Computed values

When the reaction Ru(dmpd)2* → Ru(CH3C(CH2)CHC(CH2)CH2)(dmpd)* + H* on Ru(10-15) (dmpd: 2,4-dimethylpentadienyl) is calculated with rev-vdW-DF2 (remark: this method missed its lab check), the forward barrier Ea,fwd, referenced to the adsorbed reactant is 0.67 eV and the transition-state energy referenced to the vapour-phase reactant is -4.01 eV.